We ran PET-MAD-S 1.6+D3(BJ) (machine-learned potential) on AgSnInSe$_{3}$ [No. 63] and found that its bulk modulus B is 39 GPa. When TiCrIrZn [F-43m] is calculated with PBEsol, the bulk modulus B is 195 GPa. When Sr$_{3}$Ga$_{2}$O$_{6}$ [No. 139] is calculated with PBEsol, the bulk modulus B is 122 GPa. We ran PBEsol on Fe$_{3}$PtPd$_{2}$ [No. 47] and found that its bulk modulus B is 205 GPa. When Ra$_{2}$TeH$_{2}$ [No. 139] is calculated with PBEsol, the bulk modulus B is 31 GPa. When InGa$_{3}$AsSb$_{3}$ [No. 160] is calculated with PBEsol, the bulk modulus B is 51 GPa. When Ti$_{2}$Pd$_{2}$GaSb [No. 122] is calculated with SevenNet-0 (machine-learned potential), the bulk modulus B is 114 GPa. We ran vdW-DF3-opt1 on AuCuSi [F-43m] and found that its bulk modulus B is 132 GPa. We ran PET-OMat-S (machine-learned potential) on Mn$_{4}$AlGa$_{3}$Ge$_{4}$ [No. 107] and found that its bulk modulus B is 108 GPa. We ran r²SCAN on V$_{2}$Zn$_{3}$HgGa$_{2}$ [No. 69] and found that its bulk modulus B is 129 GPa. We ran MACE-MPA-0 (machine-learned potential) on NbCoSi [No. 216] and found that its bulk modulus B is 196 GPa. We ran MACE-MPA-0+D3(BJ) (machine-learned potential) on chalcopyrite BeSiP$_{2}$ and found that its bulk modulus B is 108 GPa. When W6Si3CN2 [P2] is calculated with PET-MAD-S 1.6 (machine-learned potential), the bulk modulus B is 270 GPa. When Sr2ZrTaO6 [Fm-3m] is calculated with r²SCAN, the bulk modulus B is 181 GPa. We ran MACE-MPA-0 (machine-learned potential) on V5W3 [Cmmm] and found that its bulk modulus B is 253 GPa. We ran r²SCAN on Rb5CuBiSb [R3m] and found that its bulk modulus B is 15 GPa.